Simulation summary

Crystal & Case & Functional & Remark & Log10 of the uptake rate on O-covered W over that on HfO2 (150 °C) & Log10 of the uptake rate on O-covered W over that on HfO2 (250 °C) & Log10 of the uptake rate on O-covered W over that on HfO2 (350 °C) \\
\hline
W(110), with half a layer of O in threefold hollows (2×1) versus amorphous HfO2 with 6.7 OH per nm² & initial uptake of tetrakis(dimethylamido)hafnium with no inhibitor, precursor partial pressure 10 Pa & transition-state theory on optB88-vdW//r²SCAN+rVV10 (no better than guessing on published processes) & r2SCAN+rVV10 missed its lab check on sticking probabilities; first steps on ideal surfaces, not a film's selectivity; one patch of a glass that a learned potential made; this approach missed its lab check on selectivity; uptake on O-covered W may be too high & 0.0 & 0.0 & 0.0 \\